Calculations on the reaction ZnBr* + F* + HBr(g) → ZnBr2* + HF(g) at a top Zn atom (originally bonded to 4 F and 1 O) on fluorinated (10-10)-oriented wurtzite ZnO, fluorine areal density 11.9×10¹⁴ cm⁻² (cell area 1.34 nm²) with r2SCAN+rVV10 (remark: not checked against measurements; a state may be metastable; the surface is metastable, as it has a lower form) yield a reaction energy of ligand uptake of -0.53 eV.
Calculations on the reaction Sn(CH3)3* + F* + CH4(g) → Sn(CH3)4* + HF(g) at a top Sn atom (originally bonded to 5 O and 1 F) on fluorinated rutile SnO2(110), with 9.3 F per nm² (1.29 nm² cell) with HSE06-D3(BJ)//r2SCAN+rVV10 (remark: not checked against measurements; a state may be metastable; sensitive to the slab's thickness; the last uptake includes an O atom's return to its site) yield a reaction energy of ligand uptake of 2.59 eV.
With HSE06-D3(BJ)//r2SCAN+rVV10, we obtain for the reaction Al(CH3)* + F* + Al(CH3)3(g) → Al(CH3)2* + AlF(CH3)2(g) at a top Al atom (originally bonded to 4 F and 2 O) on glassy AlOF (reconstructed surface, 1.39 nm² cell) (remark: not checked against measurements; a state may be metastable; one site of one small amorphous model) a reaction energy of ligand uptake of 0.72 eV.
Calculations on the reaction Mn* + PMe3(g) → Mn(PMe3)* at a top Mn atom (originally bonded to 5 Cl) on MnCl2 (10-14) (cell area 1.58 nm²) with RPBE//r2SCAN+rVV10 (remark: not checked against measurements) yield a reaction energy of ligand uptake of -0.51 eV.
With rev-vdW-DF2//r2SCAN+rVV10, we obtain for the reaction Ga(Me2amd)2* + H(Me2amd)(g) → Ga(Me2amd)3* + H* (on O) (Me2amd = N,N'-dimethylacetamidinate) at a top Ga atom (originally bonded to 3 O) on bare beta-Ga2O3(010) (cell area 1.37 nm²) (remark: not checked against measurements; a state may be metastable; crowded by its periodic images; the surface is metastable, as it has a lower form) a reaction energy of ligand uptake of -1.27 eV.
With r2SCAN+rVV10, we obtain for the reaction Rh* + Hhfac(g) → Rh(hfac)* + 0.5 H2(g) at the added Rh atom (originally bonded to 3 Rh) on adatom-bearing Rh(111) (cell area 1.55 nm²) (remark: not checked against measurements; r2SCAN+rVV10's magnetism here may be an artefact) a reaction energy of ligand uptake of -2.08 eV.
Calculations on the reaction La* + F* + CH3SH(g) → La(SCH3)* + HF(g) at a top La atom (originally bonded to 9 F) on LaF3 (0001) (cell area 1.33 nm²) with RPBE//r2SCAN+rVV10 (remark: not checked against measurements) yield a reaction energy of ligand uptake of 0.99 eV.
With RPBE//r2SCAN+rVV10, we obtain for the reaction Zr(C2H5)* + F* + Zn(C2H5)2(g) → Zr(C2H5)2* + ZnF(C2H5)(g) at the added Zr atom (originally bonded to 6 F) on β-ZrF4(100) slab with one ZrF4 unit added (cell area 1.54 nm²) (remark: not checked against measurements) a reaction energy of ligand uptake of 1.35 eV.
With ωB97M-V//r2SCAN+rVV10, we obtain for the reaction TiCl3* + F* + SiCl4(g) → TiCl4* + SiFCl3(g) at a top Ti atom (originally bonded to 4 O and 2 F) on fluorinated anatase TiO2(101) surface bearing 10.3 F per nm² (cell area 1.16 nm²) (remark: not checked against measurements; a state may be metastable) a reaction energy of ligand uptake of -0.20 eV.
Calculations on the reaction HfCl3* + F* + HCl(g) → HfCl4* + HF(g) at a top Hf atom (originally bonded to 6 F) on glassy HfOF2 (cell area 1.39 nm²) with HSE06-D3(BJ)//r2SCAN+rVV10 (remark: not checked against measurements; a state may be metastable; one site of one small amorphous model) yield a reaction energy of ligand uptake of 0.45 eV.
With HSE06-D3(BJ)//r2SCAN+rVV10, we obtain for the reaction Ba* + F* + CH4(g) → Ba(CH3)* + HF(g) at a top Ba atom (originally bonded to 7 F) on BaF2 (111) (cell area 1.48 nm²) (remark: not checked against measurements) a reaction energy of ligand uptake of 3.03 eV.
Calculations on the reaction CuH* + Cl* + H2(g) → CuH2* + HCl(g) at a top Cu atom (originally bonded to 4 Cl) on CuCl2 (001) (cell area 1.67 nm²) with HSE06-D3(BJ)//r2SCAN+rVV10 (remark: not checked against measurements; a lower magnetic state may exist; a state may be metastable; an electron also moves, which the equation doesn't show; electrons also move or pair; includes a rearrangement of the surface; its electronic state is in doubt) yield a reaction energy of ligand uptake of 0.33 eV.
With HSE06-D3(BJ)//r2SCAN+rVV10, we obtain for the reaction Zn* + F* + HBr(g) → ZnBr* + HF(g) at a top Zn atom (originally bonded to 5 F) on ZnF2 (110) (cell area 1.65 nm²) (remark: not checked against measurements) a reaction energy of ligand uptake of -0.50 eV.
Calculations on the reaction Co* + THF(g) → Co(THF)* at a top Co atom (originally bonded to 5 Cl) on CoCl2 (10-14) (cell area 1.49 nm²) with r2SCAN+rVV10 (remark: not checked against measurements) yield a reaction energy of ligand uptake of -1.02 eV.
Calculations on the reaction Zr* + CO(g) → Zr(CO)* at a top Zr atom (originally bonded to 6 F) on (-111) crystal plane of beta-phase ZrF4, as a surface (cell area 1.80 nm²) with HSE06-D3(BJ)//r2SCAN+rVV10 (remark: not checked against measurements) yield a reaction energy of ligand uptake of -0.20 eV.
Calculations on the reaction In* + F* + HCl(g) → InCl* + HF(g) at a top In atom (originally bonded to 3 O and 3 F) on fluorinated bixbyite In2O3(111) with 3.4 F/nm² (cell area 1.78 nm²) with ωB97M-V//r2SCAN+rVV10 (remark: not checked against measurements) yield a reaction energy of ligand uptake of -0.43 eV.
With r2SCAN+rVV10, we obtain for the reaction Al(dmae)2* + Hdmae(g) → Al(dmae)3* + H* (on O) (dmae = 2-dimethylaminoethoxide) at a top Al atom (originally bonded to 3 O) on pristine α-Al2O3(0001) (cell area 1.37 nm²) (remark: not checked against measurements; a state may be metastable; crowded by its periodic images) a reaction energy of ligand uptake of -1.69 eV.
With r2SCAN+rVV10, we obtain for the reaction GaCl* + F* + HCl(g) → GaCl2* + HF(g) at a top Ga atom (originally bonded to 5 F) on GaF3(01-12) (5-fold-coordinated site) (cell area 2.01 nm²) (remark: not checked against measurements; a state may be metastable) a reaction energy of ligand uptake of 0.25 eV.
With RPBE//r2SCAN+rVV10, we obtain for the reaction Sc* + F* + Hacac(g) → Sc(acac)* + HF(g) at a top Sc atom (originally bonded to 5 F) on ScF3(100) (5-fold-coordinated site) (cell area 1.62 nm²) (remark: not checked against measurements) a reaction energy of ligand uptake of -0.15 eV.
Calculations on the reaction Ag* + Cl* + Hacac(g) → Ag(acac)* + HCl(g) at a top Ag atom (originally bonded to 4 Cl) on AgCl (100) (cell area 1.81 nm²) with ωB97M-V//r2SCAN+rVV10 (remark: not checked against measurements; the whole slab distorted, so it may not be the real surface) yield a reaction energy of ligand uptake of 1.07 eV.
With rev-vdW-DF2//r2SCAN+rVV10, we obtain for the reaction Y(CH3)2* + F* + CH4(g) → Y(CH3)3* + HF(g) at a top Y atom (originally bonded to 8 F) on YF3 (010) (cell area 1.66 nm²) (remark: not checked against measurements) a reaction energy of ligand uptake of 3.78 eV.
With rev-vdW-DF2//r2SCAN+rVV10, we obtain for the reaction Mg* + Cl* + Hacnac(g) → Mg(acnac)* + HCl(g) (acnac = 4-iminopent-2-en-2-olate) at a top Mg atom (originally bonded to 5 Cl) on MgCl2(10-14) (1.56 nm² cell) (remark: not checked against measurements) a reaction energy of ligand uptake of 0.10 eV.
With HSE06-D3(BJ)//r2SCAN+rVV10, we obtain for the reaction Hf* + pyridine(g) → Hf(py)* (py = pyridine) at a top Hf atom (originally bonded to 4 O and 3 Cl) on chlorinated monoclinic HfO2(-111), with 9.2 Cl per nm² (1.31 nm² cell) (remark: not checked against measurements; includes the strain of a crowded layer; may include a rearrangement of the surface) a reaction energy of ligand uptake of -1.55 eV.
With HSE06-D3(BJ)//r2SCAN+rVV10, we obtain for the reaction ZrH2* + F* + SiH4(g) → ZrH3* + SiH3F(g) at a top Zr atom (originally bonded to already come out onto the surface, 6.4 Å from its site, and has 6 F) on fluorinated (-111)-oriented slab of monoclinic ZrO2 with 18.0 × 10¹⁴ fluorine atoms per cm² (reconstructed surface, 1.33 nm² cell) (remark: not checked against measurements; includes a rearrangement of the surface; the surface has many rebuilt forms, and lower ones may exist; the surface is metastable, as it has a lower form) a reaction energy of ligand uptake of 0.39 eV.